Computed values

Y3Cu2In3 (space group P31m, trigonal), neutral copper antisite on the indium site (CuIn), 24-atom cell by GGA-PBEsol -> density of states within about 0.4 eV of the Fermi level 0.663 states/eV per atom